Calculated properties

[r2SCAN+rVV10] Cd2Ag3Cl8 (space group C2/m): splitting between the top valence band and the next same-spin band = 0.01 eV